Simulation summary

Task: estimate the HSE06 result for an interstitial Al atom (Al_i) in indium antimonide (remark: a lower state may be missing; this method missed its lab check).
Answer: max. stable charge state q 1 e and minimum stable charge state 0.00 e

Q: What does B2GP-PLYP-D3(BJ)//ωB97X-D3(BJ) give for the gas-phase electron-impact dissociative ionization C2H5 + e⁻ → CH2⁺ + CH3 + 2e⁻ (parent molecule: ethyl radical) (remark: not checked against measurements)?
A: The 0 K thermochemical limit for the reaction is 14.44 eV.